Relaxed structures from a DFT study of these cases:
- an O vacancy with added Cl near the interface of amorphous HfO2 on amorphous SiO2
- an O vacancy near the interface of amorphous HfO2 on amorphous SiO2

They can include metastable forms and reference structures, such as a clean host or a free molecule. Learned potentials proposed many of the starting structures, and made any amorphous part.

A periodic cell (ClHf40O149Si35, charge -3), relaxed in HSE06:
225
Lattice="11 0 0 0 11 0 0 0 24.3671" pbc="T T T"
O 7.005 3.679 0.004
Si 7.955 2.365 0.148
Hf 8.033 7.306 0.15
Hf 3.357 10.804 0.15
O 1.264 3.206 0.546
O 0.79 8.755 0.522
O 6.995 1.266 0.889
Hf 4.296 7.594 0.874
O 9.282 2.805 1
O 1.661 0.286 1.11
O 6.219 7.968 1.131
Hf 10.57 4.599 1.155
O 9.006 8.674 1.358
Hf 7.257 10.082 1.436
Hf 10.834 10.438 1.376
O 8.73 5.802 1.479
O 3.975 0.931 1.802
O 3.511 9.3 1.793
O 8.975 0.115 1.903
Hf 2.167 2.038 2.136
O 0.673 5.787 2.294
O 3.424 6.7 2.447
O 4.13 3.392 2.535
O 0.109 1.292 2.69
Hf 5.625 1.969 2.701
O 7.371 3.006 2.937
O 0.189 9.082 2.928
O 5.842 10.815 2.891
Hf 9.213 1.868 3.057
O 9.827 4.098 3.18
Hf 1.6 7.582 3.23
O 7.505 9.098 3.22
Hf 7.911 4.952 3.316
Hf 9.314 8.261 3.374
O 1.456 3.345 3.497
Hf 3.757 10.411 3.459
O 5.991 5.497 3.641
Hf 4.034 5.098 3.689
O 2.476 0.851 3.815
O 8.19 0.563 4.278
O 8.383 6.673 4.303
Hf 0.413 4.886 4.371
O 10.931 7.08 4.376
O 2.787 8.726 4.377
O 5.345 1.736 4.614
O 2.178 5.918 4.586
Hf 6.71 10.053 4.816
Hf 1.068 1.795 5.042
O 9.98 2.3 5.024
O 9.211 9.073 5.242
O 4.72 10.151 5.173
O 3.924 3.934 5.32
O 7.694 4.469 5.449
O 6.172 8.142 5.405
O 0.288 10.884 5.424
O 4.461 6.327 5.555
Hf 6.537 6.223 5.801
Hf 9.282 0.339 5.988
O 1.317 3.767 5.983
O 10.214 5.31 5.997
Hf 4.108 8.379 6.125
Hf 9.873 7.346 6.188
O 2.645 1.473 6.398
Hf 4.513 2.252 6.38
Hf 2.799 5.201 6.612
O 7.365 10.663 6.606
Hf 9.18 3.632 6.677
O 8.409 1.861 7.013
O 8.101 6.865 7.048
O 0.424 8.182 7.11
Hf 0.876 10.286 7.242
O 3.162 7.042 7.449
O 2.76 9.625 7.361
O 4.973 0.595 7.488
O 9.818 10.399 7.722
Hf 1.485 2.432 7.835
O 5.934 2.931 7.771
O 5.175 8.671 7.808
O 3.42 3.707 7.877
O 1.235 5.615 8.019
O 5.879 5.817 7.976
Hf 6.859 1.012 8.091
O 10.762 3.344 8.068
O 8.666 4.324 8.537
O 0.738 0.714 8.665
Hf 1.677 7.588 8.732
Hf 7.737 6.092 8.918
Hf 4.382 10.156 8.963
O 9.752 6.629 9.279
Hf 5.031 4.023 9.371
Hf 10.844 4.865 9.361
Hf 4.933 7.444 9.443
O 6.424 10.631 9.437
Cl 3.106 1.32 9.579
O 8.487 1.359 9.572
O 0.417 9.109 9.586
O 3.196 8.523 9.686
Hf 10.042 10.937 9.725
O 6.94 7.58 9.941
O 3.833 5.745 9.963
O 6.777 4.714 10.215
O 5.898 2.299 10.33
O 1.361 3.784 10.375
O 1.073 6.451 10.452
Hf 7.95 3.021 10.574
O 8.994 9.395 10.638
O 9.836 3.789 10.929
Hf 10.355 7.86 10.873
Hf 6.81 9.377 10.924
O 10.8 0.962 11.23
O 3.938 3.682 11.244
O 4.371 10.644 11.363
Hf 2.578 5.205 11.486
O 5.023 8.158 11.634
Hf 4.392 1.772 11.72
Hf 0.336 2.724 11.786
O 9.003 6.669 11.867
O 7.196 10.902 12.195
O 7.949 2.423 12.431
Si 4.241 9.357 12.365
O 2.427 1.753 12.514
O 0.335 7.887 12.587
O 1.09 4.423 12.926
O 7.272 8.196 13.024
O 2.781 9.11 13.001
Si 7.121 1.202 13.102
O 3.458 6.066 13.101
O 5.578 1.72 13.246
Si 8.395 7.031 13.282
O 5.186 9.714 13.675
Si 1.72 1.459 13.949
O 0.376 2.359 13.881
O 7.705 5.788 14.06
Si 0.052 7.467 14.109
O 1.271 10.93 14.117
Si 6.243 8.645 14.224
O 9.454 7.695 14.32
O 9.625 4.085 14.354
Si 0.264 4.362 14.399
Si 4.324 6.109 14.439
Si 2.014 9.531 14.366
O 7.708 0.876 14.585
O 4.992 4.628 14.643
O 0.378 5.995 14.626
O 5.447 7.293 14.601
O 0.958 8.49 14.974
O 2.769 1.874 15.091
Si 8.385 4.772 15.119
O 7.214 9.344 15.334
O 3.118 9.73 15.518
O 7.198 3.83 15.742
Si 7.873 10.792 15.734
O 3.487 6.347 15.836
O 0.728 3.914 15.915
Si 5.59 3.908 15.965
O 9.426 10.834 16.236
O 4.971 2.443 16.298
O 9.013 5.566 16.383
Si 3.446 1.975 16.544
O 0.452 1.431 16.913
Si 3.424 10.032 17.046
O 7.096 0.228 17.084
Si 0.97 2.974 17.179
O 5.066 4.785 17.248
Si 4.213 6.17 17.268
O 4.973 9.777 17.287
O 3.261 0.6 17.357
O 2.572 3.012 17.429
Si 10.149 0.621 17.453
O 5.344 7.275 17.586
Si 8.962 5.712 17.969
O 2.554 9.074 17.998
Si 6.243 10.307 18.069
O 9.252 1.764 18.2
O 3.105 6.442 18.422
O 7.681 6.512 18.421
O 10.256 6.509 18.502
O 0.236 3.43 18.558
O 7.011 8.984 18.595
O 10.488 10.546 18.617
O 8.779 4.278 18.672
Si 6.473 7.468 18.708
Si 9.734 3.057 19.052
Si 2.653 7.871 19.073
O 5.91 0.192 19.37
O 1.226 7.668 19.727
Si 10.702 7.218 19.878
Si 9.891 10.177 20.082
O 5.931 7.082 20.179
O 3.688 8.367 20.225
O 9.862 8.569 20.203
O 8.391 10.736 20.277
Si 6.966 0.43 20.563
O 7.146 2.013 20.725
O 9.613 2.817 20.655
O 10.525 6.155 21.087
Si 4.714 7.514 21.149
O 10.825 10.892 21.182
Si 8.277 2.787 21.58
O 3.875 6.244 21.675
O 7.724 4.261 21.908
O 6.312 10.829 21.891
O 5.378 8.421 22.317
Si 0.394 0.321 22.63
O 0.935 1.863 22.574
O 5.157 4.211 22.623
O 1.017 7.516 22.61
O 2.55 4.093 22.735
Si 10.67 6.564 22.662
Si 3.827 5.112 22.854
O 1.697 10.273 22.871
O 8.461 2.005 22.993
Si 6.154 9.679 22.986
Si 6.651 4.609 23.086
O 9.394 7.394 23.111
Si 1.982 2.751 23.471
O 6.78 6.133 23.482
Si 1.578 8.706 23.52
O 10.797 5.324 23.695
O 7.528 9.309 23.734
O 10.414 0.019 23.836
O 3.178 1.727 23.827
O 3.176 8.633 23.799
O 3.889 5.904 24.242
O 5.318 10.289 24.235
